Crystal  Symmetry  Method  Remark  Net magnetic moment [μB per atom]
Ni6 Si4 Tb1  P-6m2, hexagonal  DFT-r2SCAN  4f moments left out  0.0
Ca1 Eu1 In1  Pnma, orthorhombic  DFT-r2SCAN  -  0.0
ordered Mg0.5Cd0.5SiAs2  I-4, tetragonal  DFT-HSE06  -  0.0
Ba3 O8 Tc2  R-3m, rhombohedral  DFT-r2SCAN  -  0.0
Bi1 La12 O28 Sb3  C2/m, monoclinic  r2SCANh  -  0.0
La16RuO16Se3S8  Cm  DFT-r2SCAN  the magnetic order is undecided  0.0
B2 Ba1 O5 Zn1  C2, monoclinic  DFT-HSE06  -  0.0
O12 Rb2 Te3 Zr1  R-3m, rhombohedral  DFT-r2SCAN  -  0.0
As1 Mn1 Ni1  Pnma, orthorhombic  DFT-r2SCAN  -  1.3
Al2 La3 Sn2  Immm, orthorhombic  DFT-PBEsol  the magnetic order is undecided  0.1
Mn2Co3Al  P-3m1  DFT-r2SCAN  the magnetic order is undecided  1.3
Ge3 Th1 Ti1  P6_3/mmc, hexagonal  DFT-r2SCAN  -  0.0
Cu2CdSiTe3Se  Cm  r2SCAN+rVV10  -  0.0
Fe4 Li8 O11  P1, triclinic  DFT-r2SCAN  -  0.0
N6 O14 Pd1  P2_1/c, monoclinic  r2SCAN+rVV10  -  0.0
SnV4O12  C2/c  DFT-PBEsol  -  0.0